Simulation summary

[r2SCAN+rVV10] Cs2MgCrS4 (Fddd): field gradient Vzz (Cs) = 8.53 ×10²¹ V/m², field gradient's asymmetry (Cs) = 0.69, quadrupole coupling size (Cs) = 0.707 MHz, highest NQR line (Cs) = 0.144 MHz, field gradient Vzz (Mg) = -1.38 ×10²¹ V/m², field gradient's asymmetry (Mg) = 0.18
[r²SCAN] SrMnAl9 (P6_3/mmc): field gradient Vzz (Sr) = -1.87 ×10²¹ V/m², field gradient's asymmetry (Sr) = 0.00, quadrupole coupling size (Sr) = 13.8 MHz, highest NQR line (Sr) = 2.30 MHz, field gradient Vzz (Mn) = -2.48 ×10²¹ V/m², field gradient's asymmetry (Mn) = 0.00
[r2SCAN+U] SrCa2VF8 (P2/m): field gradient Vzz (Sr) = 2.30 ×10²¹ V/m², field gradient's asymmetry (Sr) = 0.26, quadrupole coupling size (Sr) = 17.0 MHz, highest NQR line (Sr) = 2.81 MHz, field gradient Vzz (Ca) = 1.84 ×10²¹ V/m², field gradient's asymmetry (Ca) = 0.58
[r2SCAN+rVV10] KNaSnS3 (Cmcm): field gradient Vzz (K) = -0.35 ×10²¹ V/m², field gradient's asymmetry (K) = 0.66, quadrupole coupling size (K) = 0.507 MHz, highest NQR line (K) = 0.271 MHz, field gradient Vzz (Na) = 0.77 ×10²¹ V/m², field gradient's asymmetry (Na) = 0.43
[r2SCAN+rVV10] Sr5Te4Se (I4/mmm): field gradient Vzz (Se) = -2.85 ×10²¹ V/m², field gradient's asymmetry (Se) = 0.00
[r²SCAN] LiZr3Ir4 (I4/mmm): field gradient Vzz (Li) = -0.04 ×10²¹ V/m²
[r2SCAN+rVV10] InTeI (P2_1/c): field gradient Vzz (I) = 51.0 ×10²¹ V/m², field gradient's asymmetry (I) = 0.06, quadrupole coupling size (I) = 849 MHz, highest NQR line (I) = 254 MHz
[r²SCAN] Li4CrU3S8 (C2/m): field gradient Vzz (Cr) = -3.09 ×10²¹ V/m², field gradient's asymmetry (Cr) = 0.01, quadrupole coupling size (Cr) = 11.2 MHz, highest NQR line (Cr) = 5.60 MHz
[r²SCAN] KNa4CuO2Te (P4/mmm): field gradient Vzz (K) = -1.91 ×10²¹ V/m², field gradient's asymmetry (K) = 0.00, quadrupole coupling size (K) = 2.79 MHz, highest NQR line (K) = 1.40 MHz, field gradient Vzz (Na) = -2.47 ×10²¹ V/m², field gradient's asymmetry (Na) = 0.10
[r²SCAN] Sc5In2 (R-3m): field gradient Vzz (In) = 1.11 ×10²¹ V/m², field gradient's asymmetry (In) = 0.00, quadrupole coupling size (In) = 20.7 MHz, highest NQR line (In) = 3.45 MHz
[r2SCAN+rVV10] TlBaYBr6 (P-31c): field gradient Vzz (Tl) = 3.88 ×10²¹ V/m², field gradient's asymmetry (Tl) = 0.00, field gradient Vzz (Ba) = 5.28 ×10²¹ V/m², field gradient's asymmetry (Ba) = 0.00, quadrupole coupling size (Ba) = 30.1 MHz, highest NQR line (Ba) = 15.1 MHz
[r2SCAN+U] Sr3CrSb2O9 (P-3m1): field gradient Vzz (Cr) = -0.70 ×10²¹ V/m², field gradient's asymmetry (Cr) = 0.00, quadrupole coupling size (Cr) = 2.53 MHz, highest NQR line (Cr) = 1.26 MHz, field gradient Vzz (Sb) = -1.42 ×10²¹ V/m², field gradient's asymmetry (Sb) = 0.00